First-principles data

We ran DFT (r2SCAN) on Li5Zr2N4 (P-3m1, trigonal) and found that its minimum ħω_p over polarizations is 0.97 eV, its fraction of incident solar radiation absorbed by a flat surface is 67 % and its visible light transmission (VLT) at 200 nm film thickness is 35 %.
When LiZnIn (P-6m2) (wavelength: 300, thickness: 10) is calculated with DFT-PBEsol, the minimum ħω_p over polarizations is 5.97 eV, the intermediate-to-maximum principal plasma frequency ratio is 0.79, the power reflection coefficient at 300 nm is 74 %, the LSPR quality factor −ε′/ε″ (λ = 300 nm) is 2.12, the L* colour parameter is 87 and the a* (+ red, − green) is 0.00.
When NbTe4 (P4/mcc, tetragonal) is calculated with r²SCAN+rVV10, the minimum ħω_p over polarizations is 1.93 eV, the fraction of incident solar radiation absorbed by a flat surface is 56 % and the red-green coordinate a* minus yellow-blue coordinate b* is 1.
When ScZnGeP (P4/nmm, tetragonal) (wavelength: 1550, thickness: 10) is calculated with DFT-PBEsol, the minimum ħω_p over polarizations is 3.10 eV, the power reflection coefficient at 1550 nm is 69 %, the LSPR quality factor −ε′/ε″ (λ = 1550 nm) is 0.24, the L* colour parameter is 79, the a* (+ red, − green) is 1 and the CIELAB b* is 0.00.